Computed values

With r2SCAN with spin–orbit coupling, we obtain for LiSr₃NbO₆ [R3̄c, No. 167] a spin-orbit-induced spin splitting in the valence band of 0.00 meV, a VB spin-splitting coefficient α of 0.00 eV Å, a spin splitting of the conduction band of 0.00 meV and a spin-splitting parameter α of the conduction band of 0.00 eV Å.
Calculations on SrCeAsP [R3m, No. 160] with r2SCAN with spin–orbit coupling yield a spin-orbit-induced spin splitting in the valence band of 0.00 meV and a spin splitting of the conduction band of 0.00 meV.
With r2SCAN with spin–orbit coupling, we obtain for Bi₃ReO₈ [I2₁3, No. 199] a spin-orbit-induced spin splitting in the valence band of 0.00 meV, a VB spin-splitting coefficient α of 0.07 eV Å and a spin splitting of the conduction band of 19 meV.
Calculations on LiInBr₄ [P4̄2c, No. 112] with r2SCAN with spin–orbit coupling yield a spin-orbit-induced spin splitting in the valence band of 0.00 meV and a spin splitting of the conduction band of 0.00 meV.
Calculations on C14H18Cl2N2O2Pd [P21/c] with r2SCAN with spin–orbit coupling yield a spin-orbit-induced spin splitting in the valence band of 0.00 meV, a VB spin-splitting coefficient α of 0.00 eV Å, a spin splitting of the conduction band of 0.00 meV and a spin-splitting parameter α of the conduction band of 0.00 eV Å.
Calculations on Li2CePN [I4/mcm] with r2SCAN with spin–orbit coupling yield a spin-orbit-induced spin splitting in the valence band of 0.00 meV, a VB spin-splitting coefficient α of 0.00 eV Å, a spin splitting of the conduction band of 0.00 meV and a spin-splitting parameter α of the conduction band of 0.00 eV Å.
Calculations on Cs2TaSI5 [I4mm] with r2SCAN with spin–orbit coupling yield a spin-orbit-induced spin splitting in the valence band of 0.00 meV, a spin splitting of the conduction band of 0.00 meV and a spin-splitting parameter α of the conduction band of 0.06 eV Å.
Calculations on Li2HgSnF8 [Cmmm] with r2SCAN with spin–orbit coupling yield a spin-orbit-induced spin splitting in the valence band of 0.00 meV, a VB spin-splitting coefficient α of 0.00 eV Å, a spin splitting of the conduction band of 0.00 meV and a spin-splitting parameter α of the conduction band of 0.00 eV Å.